We ran mTASK on cubic PdTl2Br6 (Fm-3m) and found that its electron effective mass is 0.68 m_e.

We ran GGA-PBEsol on monoclinic Bi2MoO6 (C2/m) (remark: doubtful) and found that its electron effective mass is 4.99 m_e.

When rhombohedral NaAlPb2O6 (R3) is calculated with TASK, the electron effective mass is 0.34 m_e.

We ran r²SCAN on rhombohedral BiInF6 (R-3) (remark: doubtful) and found that its electron effective mass is 0.66 m_e.